DFT results

- Al₄B₂N₄AsP (No. 8): r2SCAN average nearest-neighbor distance at the 3-coordinate Al site 1.934 angstrom
- Ba₂CdAl₂O₆ (No. 12): r2SCAN average nearest-neighbor distance at the 3-coordinate Al site 1.696 angstrom